Computed values

Calculations on P_i in niobium disilicide (NbSi2) in P6222 (ground-state configuration, P adjacent to 4 Si and 4 Nb) with r2SCAN yield a nearest P–Si separation of 2.24 Å, a nearest P–Nb separation of 2.66 Å and a distance between the P atom and the closest Si site of the perfect lattice of 1.71 Å.